Crystal  Symmetry  Case  Method  Remark  Result
BaY2Si3O10  P21/m  p-type carriers  r2SCAN + spin-orbit coupling  The holes are so heavy that they may hop rather than move in bands, which the calculation assumes  peak relaxation-time-normalized power factor at 300 K 7.7 ×10¹⁰ W/(m K² s); peak relaxation-time-normalized power factor at 600 K 8.4 ×10¹⁰ W/(m K² s); peak relaxation-time-normalized power factor at 900 K 8.2 ×10¹⁰ W/(m K² s)
Zn4InGaO7  P63/mmc  holes  r2SCAN + spin-orbit coupling  -  peak relaxation-time-normalized power factor at 300 K 13 ×10¹⁰ W/(m K² s); peak relaxation-time-normalized power factor at 600 K 23 ×10¹⁰ W/(m K² s); peak relaxation-time-normalized power factor at 900 K 32 ×10¹⁰ W/(m K² s)
La2Ti4O11  C2/c  p-type carriers  HSE06 + spin-orbit coupling  -  peak relaxation-time-normalized power factor at 300 K 13 ×10¹⁰ W/(m K² s); peak relaxation-time-normalized power factor at 600 K 16 ×10¹⁰ W/(m K² s); peak relaxation-time-normalized power factor at 900 K 17 ×10¹⁰ W/(m K² s)
C3H5LiO2  P21/c  p-type carriers  HSE06 + spin-orbit coupling  The holes are so heavy that they may hop rather than move in bands, which the calculation assumes  peak relaxation-time-normalized power factor at 300 K 5.2 ×10¹⁰ W/(m K² s); peak relaxation-time-normalized power factor at 600 K 5.8 ×10¹⁰ W/(m K² s); peak relaxation-time-normalized power factor at 900 K 6.2 ×10¹⁰ W/(m K² s)
SrZr4(AsO4)6  R-3  p-type carriers  r2SCAN + spin-orbit coupling  The holes are so heavy that they may hop rather than move in bands, which the calculation assumes  peak relaxation-time-normalized power factor at 300 K 2.8 ×10¹⁰ W/(m K² s); peak relaxation-time-normalized power factor at 600 K 2.7 ×10¹⁰ W/(m K² s); peak relaxation-time-normalized power factor at 900 K 3.2 ×10¹⁰ W/(m K² s)
In7Te10  R32  free carriers (electrons)  r2SCAN + spin-orbit coupling  The undoped crystal's own electrons and holes change the coefficient by 10 μV/K or more up to 10¹⁸ per cm³ at 900 K, and the second set's often at heavier doping and lower temperature too. Those values hang on the gap, and on giving electrons and holes the same relaxation time. r2SCAN usually makes a gap too narrow. In the DFT code and without spin-orbit coupling, HSE06 gives these bands a gap of 1.72 eV  peak relaxation-time-normalized power factor at 900 K 16 ×10¹⁰ W/(m K² s)
AgCu2SbSe4  I-42m  p-type carriers  HSE06 + spin-orbit coupling  -  peak relaxation-time-normalized power factor at 300 K 9.5 ×10¹⁰ W/(m K² s); peak relaxation-time-normalized power factor at 600 K 34 ×10¹⁰ W/(m K² s); peak relaxation-time-normalized power factor at 900 K 61 ×10¹⁰ W/(m K² s)
B2 CsBr  -  free carriers (electrons)  HSE06 + spin-orbit coupling  -  maximum power factor divided by relaxation time at 300 K with a Seebeck coefficient magnitude of at least 100 μV/K 2.3 ×10¹⁰ W/(m K² s); maximum power factor divided by relaxation time at 600 K with a Seebeck coefficient magnitude of at least 100 μV/K 17 ×10¹⁰ W/(m K² s); maximum power factor divided by relaxation time at 900 K with a Seebeck coefficient magnitude of at least 100 μV/K 48 ×10¹⁰ W/(m K² s)
Ba3SbBO3  P63/mmc  p-type carriers  r2SCAN + spin-orbit coupling  -  peak relaxation-time-normalized power factor at 900 K 32 ×10¹⁰ W/(m K² s)
BaSO4  Pnma  electrons  HSE06 + spin-orbit coupling  -  maximum power factor divided by relaxation time at 300 K with a Seebeck coefficient magnitude of at least 100 μV/K 2.8 ×10¹⁰ W/(m K² s)
Rb2Au3Tl  Pmma  holes  r2SCAN + spin-orbit coupling  The undoped crystal's own electrons and holes change the coefficient by 10 μV/K or more up to 10²⁰ per cm³ at 300 K, up to 10²⁰ at 600 K and up to 10²¹ at 900 K, and the second set's often at heavier doping and lower temperature too. Those values, of which some even have their sign reversed, hang on the overlap, and on giving electrons and holes the same relaxation time. r2SCAN can close a real gap. HSE06 gives these bands no gap  peak relaxation-time-normalized power factor at 300 K 0.54 ×10¹⁰ W/(m K² s)
BaSb2F12  P-1  p-type carriers  HSE06 + spin-orbit coupling  The holes are so heavy that they may hop rather than move in bands, which the calculation assumes  peak relaxation-time-normalized power factor at 600 K 6.8 ×10¹⁰ W/(m K² s); peak relaxation-time-normalized power factor at 900 K 6.5 ×10¹⁰ W/(m K² s)